Computed values

compound	symmetry	functional	remark	E_form [eV atom⁻¹]
orthorhombic HfGe3O8	Cmmm, orthorhombic	r²SCAN	-	-2.30
La4Co2Zn2BC	I4/mmm	r²SCAN	-	-0.18
tetragonal VNi	P4/mmm, tetragonal	RPA@PBEsol	doubtful: it includes the strain energy of another functional's geometry	-0.16
rhombohedral CdZn4O2Te3	R3m, rhombohedral	SevenNet-l3i5 (machine-learned potential)	-	-0.57
monoclinic ordered TaWSe3Te0.5S0.5	Cm, monoclinic	rVV10	-	-0.58
WMoO6	R3m	MS2	doubtful: it includes the strain energy of another functional's geometry	-1.98
SrGa2O4	Fd-3m	r²SCAN	-	-2.23
Ag2ZnGeSe4	I-4	PET-OMAD-S (machine-learned potential)	-	-0.29